First-principles data

PBEsol+D3(BJ) gives orthorhombic Cd2Mg2S3Se (No. 65) (remark: doubtful) an isotropic shear modulus μ (Hill approximation) of 46.35 GPa, a modulus of elasticity (Hill average) of 117.8 GPa, a Poisson's ratio (Voigt–Reuss–Hill average) of 0.271, an aggregate compressional wave velocity V_P of 5.460 km/s, a transverse sound velocity v_t of the polycrystalline aggregate of 3.062 km/s and a Debye temperature Θ_D from the average sound velocity of 381.3 K. PET-MAD-S 1.6+D3(BJ) (machine-learned potential) gives tetragonal SnPbBa2F8 (No. 99) an isotropic shear modulus μ (Hill approximation) of 20.31 GPa, a modulus of elasticity (Hill average) of 52.09 GPa, a stiffness matrix element C11 of 108.2 GPa, a stiffness matrix element C12 of -0.65 GPa, a stiffness matrix element C13 of 29.92 GPa and a stiffness matrix element C33 of 41.98 GPa. EAM (force field) predicts that tetragonal Cu7Ag2Pt3 (No. 115) has an isotropic shear modulus μ (Hill approximation) of 39.93 GPa, a modulus of elasticity (Hill average) of 109.1 GPa, a stiffness matrix element C11 of 154.2 GPa, a stiffness matrix element C12 of 123.5 GPa, a stiffness matrix element C13 of 123.1 GPa and a stiffness matrix element C33 of 174.8 GPa. SevenNet-0 (machine-learned potential) predicts that orthorhombic Hf2PbSrO6 (No. 38) has an isotropic shear modulus μ (Hill approximation) of 74.94 GPa, a modulus of elasticity (Hill average) of 188.8 GPa, a Poisson's ratio (Voigt–Reuss–Hill average) of 0.259, an aggregate compressional wave velocity V_P of 5.133 km/s, a transverse sound velocity v_t of the polycrystalline aggregate of 2.926 km/s and a Debye temperature Θ_D from the average sound velocity of 399.9 K. rigid-ion Morse (force field) predicts that cubic TiSiO4 (No. 216) (initial structure: F-43m) has an isotropic shear modulus μ (Hill approximation) of 34.39 GPa, a modulus of elasticity (Hill average) of 93.32 GPa, a stiffness matrix element C11 of 132.7 GPa, a stiffness matrix element C12 of 96.51 GPa, a stiffness matrix element C44 of 52.79 GPa and a Poisson's ratio (Voigt–Reuss–Hill average) of 0.357. PET-MAD-S 1.6 (machine-learned potential) predicts that trigonal AlGaInSb3 (No. 156) has an isotropic shear modulus μ (Hill approximation) of 24.38 GPa, a modulus of elasticity (Hill average) of 62.21 GPa, a stiffness matrix element C11 of 82.41 GPa, a stiffness matrix element C12 of 29.61 GPa, a stiffness matrix element C13 of 25.10 GPa and a stiffness matrix element C33 of 92.28 GPa. PET-OMat-S (machine-learned potential) gives orthorhombic SnZnPSb (No. 25) an isotropic shear modulus μ (Hill approximation) of 25.56 GPa, a modulus of elasticity (Hill average) of 65.24 GPa, a Poisson's ratio (Voigt–Reuss–Hill average) of 0.276, an aggregate compressional wave velocity V_P of 4.054 km/s, a transverse sound velocity v_t of the polycrystalline aggregate of 2.253 km/s and a Debye temperature Θ_D from the average sound velocity of 246.7 K. PET-OMAD-S+D3(BJ) (machine-learned potential) gives monoclinic BiSbI (No. 8) (remark: doubtful: the cell is unstable against strain in DFT) an isotropic shear modulus μ (Hill approximation) of 15.72 GPa and a modulus of elasticity (Hill average) of 40.91 GPa. r²SCAN predicts that MgCd3O4 (P3m1) has an isotropic shear modulus μ (Hill approximation) of 20.68 GPa, a modulus of elasticity (Hill average) of 58.35 GPa, a stiffness matrix element C11 of 131.6 GPa, a stiffness matrix element C12 of 89.39 GPa and a stiffness matrix element C13 of 96.60 GPa. PET-OMat-S (machine-learned potential) gives orthorhombic NbTaP2 (No. 25) an isotropic shear modulus μ (Hill approximation) of 122.4 GPa, a modulus of elasticity (Hill average) of 303.0 GPa, a Poisson's ratio (Voigt–Reuss–Hill average) of 0.237, an aggregate compressional wave velocity V_P of 6.401 km/s, a transverse sound velocity v_t of the polycrystalline aggregate of 3.756 km/s and a Debye temperature Θ_D from the average sound velocity of 491.3 K. SevenNet-0 (machine-learned potential) predicts that CsCl-type CsBr (Pm-3m) has an isotropic shear modulus μ (Hill approximation) of 6.09 GPa, a modulus of elasticity (Hill average) of 15.68 GPa, a stiffness matrix element C11 of 26.45 GPa, a stiffness matrix element C12 of 5.17 GPa, a stiffness matrix element C44 of 4.12 GPa and a Poisson's ratio (Voigt–Reuss–Hill average) of 0.287. When CsBr (Pm-3m) is measured, the shear modulus is 8.9 GPa (CsCl type, single crystal, 286 K, Hill average of single-crystal constants, ultrasonic pulse), the Young's modulus is 22.4 GPa (polycrystal, 293 K, Hill average computed from single-crystal elastic constants), the C11 is 30.63 GPa (CsCl type, single crystal, 298 K), the C12 is 8.07 GPa (CsCl type, single crystal, 298 K, adiabatic), the C44 is 7.49 GPa (cubic, single crystal, 298 K) and the Poisson's ratio is 0.257 (polycrystal, 300 K, Hill average computed from single-crystal elastic constants). MACE-MPA-0 (machine-learned potential) predicts that AgWO3 (Pm-3m) has an isotropic shear modulus μ (Hill approximation) of 64.46 GPa, a modulus of elasticity (Hill average) of 171.9 GPa, a stiffness matrix element C11 of 285.0 GPa, a stiffness matrix element C12 of 115.0 GPa, a stiffness matrix element C44 of 53.50 GPa and a Poisson's ratio (Voigt–Reuss–Hill average) of 0.333.